{"compound": "VReS3Se", "space_group": "P3m1", "method": "rev-vdW-DF2", "density of states within about 0.2 eV of the Fermi level [states/eV per atom]": 0.822, "spin polarisation near the Fermi level [%]": -6.27, "largest spin moment on one atom [μB]": 0.438}
{"compound": "Hf2RuNiSi2", "space_group": "R-3m", "system": "at 3 GPa", "method": "LDA", "remark": "doubtful", "density of states within about 0.2 eV of the Fermi level [states/eV per atom]": 0.287}
{"compound": "CeHfN₂", "space_group": "P4/mmm", "method": "LDA (VWN)", "density of states within about 0.2 eV of the Fermi level [states/eV per atom]": 0.692, "mean Fermi velocity [10⁵ m/s]": 4.100}
{"compound": "MoAg", "space_group": "P4/nmm", "method": "LDA", "density of states within about 0.2 eV of the Fermi level [states/eV per atom]": 0.713, "mean Fermi velocity [10⁵ m/s]": 4.195}
{"compound": "Au3P", "space_group": "P-3m1", "method": "SCAN", "density of states within about 0.2 eV of the Fermi level [states/eV per atom]": 0.284}
{"compound": "Ti₃NiSi₄", "space_group": "Pmm2", "system": "P = 4 GPa", "method": "GGA-PBE", "density of states within about 0.2 eV of the Fermi level [states/eV per atom]": 0.563}
{"compound": "MnBi₂P₂I₂", "space_group": "R3̄m", "system": "(0001) biaxial strain, ε = -1.5%", "method": "rev-vdW-DF2", "remark": "doubtful", "density of states within about 0.2 eV of the Fermi level [states/eV per atom]": 0.182, "spin polarisation near the Fermi level [%]": -8.43}
{"compound": "ZnSiAsSb", "space_group": "R3m", "method": "PBE+rVV10L", "density of states within about 0.2 eV of the Fermi level [states/eV per atom]": 0.345, "mean Fermi velocity [10⁵ m/s]": 4.355}